Simulation summary

| compound | case | functional | remark | result |
|---|---|---|---|---|
| rutile TiO2 with 1 Be for Ti and 2 interstitial H in 16 formula units | lowest arrangement found, stress-free, space group P1, the ideal rutile cell's axes a ≤ b | r2SCAN+rVV10 | not checked against measurements; the rutile cell is partly reconstructed; the rutile cell can't hold a distortion that may lower it; the cell is polar, so this may be a frozen ferroelectric's response; undoped rutile TiO2 comes out much too soft; includes local shifts around the defects | ionic polarization from formal charges 14.8 μC/cm² |
| gas-phase reaction TaEtCl4 → TaHCl4 + C2H4 | - | CCSD(T)//PBE0-D3(BJ) | not checked against measurements; the saddle lies below the separated products | activation enthalpy at 298 K (one step) 102.6 kJ/mol |
| amorphous InGaZnO4 | Ga atom (bonded to 4 O; 3.57 Å from the defect) at an O vacancy holding two H (charge 0; as two H on metals; the missing O was bonded to 2 In, 1 Ga and 1 Zn; nearest metals Ga at 2.1 Å, In at 2.2 Å, Zn at 2.3 Å, In at 2.5 Å and Zn at 3.2 Å) | r²SCAN | not checked against measurements; a learned potential made the glass; with the core hole its sign may differ | initial-state Ga 1s binding-energy shift (relative to its element's mean in the defect-free film) 0.04 eV; initial-state Ga 1s binding-energy shift (relative to the same atom without the defect) 0.08 eV |
| the reaction Ta(CH3O)2* → Ta(CH3O)* + CH3O* on Al3Ta(110) | - | non-spin-polarized r2SCAN+rVV10//rev-vdW-DF2 | the same calculation in rev-vdW-DF2 missed its lab check; these minima needn't be the lowest | forward barrier from the local minimum just before the transition state 0.076 eV; reverse barrier from the local minimum just after the transition state 0.111 eV |
| hydroxylated monoclinic ZrO2(-111) with 4.5 bridging OH nm⁻² | reaction Ru(tmm)(CO)3 → Ru(tmm)(CO)2* + CO (Ru(tmm)(CO)3 = tricarbonyl(trimethylenemethane)ruthenium) at a full inhibitor layer of aniline (bound by aniline + OH* → C6H6N* + H2O; 2.3 per nm²), less one molecule per cell,, cell footprint 1.33 nm² | r2SCAN+rVV10 | an unconfirmed saddle | reacting Ru-O distance at the transition state 2.80 Å; reacting Ru-C distance at the transition state 2.76 Å |
| aniline adsorbed on Si(100)-(2×1), with one OH and one H on each dimer, and every OH on the same side of the row | coverage 0.85 per nm², intact | ωB97M-V//r2SCAN+rVV10 | not checked against measurements | adsorption energy (negative if bound) -0.78 eV |
| 4H-silicon carbide | B_C-F_i pair, 4H polytype, charge +1, spin 1/2, on the quasi-cubic site of C, about Cs symmetry, nucleus: Si with 1 F at 1.68 Å and 3 C at 1.82 to 1.84 Å, 2.96 Å from the atom with the most spin | DD-PBE0 on HSE06 geometries | - | net spin on the atom (in its Voronoi cell) 0.004 electrons |
| amorphous indium gallium oxide with an atomic In:Ga ratio of 1:1 | O atom (bonded to 2 In and 1 Ga; 3.34 Å from the defect) at an O vacancy holding one H (charge +1; as H on metal; the missing O was bonded to 3 In; nearest metals In at 2.0 Å, In at 2.1 Å, In at 2.5 Å, Ga at 3.2 Å and In at 3.5 Å) | HSE06 on r2SCAN geometries | such values missed their lab check; a learned potential made the glass | quadrupole coupling C_Q of ¹⁷O 3.74 MHz |
| I-transfer step from adsorbed MoI2 to the Mo(110) surface, MoI2* → MoI* + I* | - | harmonic transition-state theory on rev-vdW-DF2 | this method missed its lab check on barriers | log10 of the backward rate constant in s⁻¹ (300 °C, per site at unit coverages) 7.9 |
| amorphous SiO2 slab terminated by 4.1 F per nm² | reaction F* + aniline → NHPh* + HF, at a gas pressure of 10 Pa, in a 1.45 nm² simulation cell | transition-state theory on rev-vdW-DF2//r2SCAN+rVV10 | this method missed its lab check on sticking probabilities; one patch of a glass that a learned potential made; the slab has a lower form | Arrhenius activation energy of the reaction from the adsorbed state (250 °C) 1.24 eV; log10 of the rate constant of the reaction from the adsorbed state in s⁻¹ (250 °C) -0.2; log10 of the reverse rate constant in s⁻¹ (250 °C) 8.5; log10 of the reaction probability per collision (250 °C) -12.6 |
| loss of one H from AlH2(N(CH3)3)* to form AlH(N(CH3)3)* and H* on ruthenium (0001) | - | harmonic transition-state theory on r2SCAN+rVV10//rev-vdW-DF2 | the same calculation in rev-vdW-DF2 missed its lab check on barriers | log10 of the forward rate constant in s⁻¹ (200 °C) 12.7; log10 of the forward rate constant in s⁻¹ (300 °C) 12.8; log10 of the forward rate constant in s⁻¹ (400 °C) 13.0; log10 of the backward rate constant in s⁻¹ (300 °C, per site at unit coverages) 12.5 |
| gas-phase dissociative electron attachment e⁻ + La(tBu)Cl2 → La(tBu)Cl⁻ (rearranged) + Cl | - | B2GP-PLYP-D3(BJ)//ωB97X-D3(BJ) | not checked against measurements | thermochemical threshold energy at 0 K 4.48 eV |